Crystal & Case & Theory & Remark & out-of-plane IR intensity per cell [km/mol] \\
\hline
amorphous SiO$_2$ surface carrying 4.1 × 10¹⁴ OH/cm² & band of the antisymmetric C-H stretch of CH3 bonded to Si (4 modes per cell) at the reacting site after the step O-H* + SiMe3Cl → O-SiMe2Cl* + CH4, 1.5 nm² cell & r2SCAN+rVV10 & not checked against measurements; one small patch, and a learned potential made the glass; the product may have lower forms & 3.1 \\
clean Si(001)-2×1 & band of the bend of SiH bonded to three Si (2 modes per cell) at the reacting site after the step SnH4(g) → SnH3* + H* (at the two atoms of one dimer (bare Si and bare Si)), 2.4 nm² cell & r2SCAN+rVV10 & not checked against measurements; this method's intensities are noisy on Si and Ge, and weak ones by twofold or more; the product may have lower forms & 3.0 \\
β-Si$_3$N$_4$(0001) surface terminated with 6.0 NH$_2$ and 6.0 NH per nm² & band of the rock of CH3 bonded to N (mixed with the rock of CH3 bonded to C; the lower in wavenumber of 2 such; 5 modes per cell) at the reacting site after the step N-H* + Hf(NEtMe)4 → N-Hf(NEtMe)3* + HNEtMe, 1.5 nm² cell & r2SCAN+rVV10 & not checked against measurements; the product may have lower forms & 1.9 \\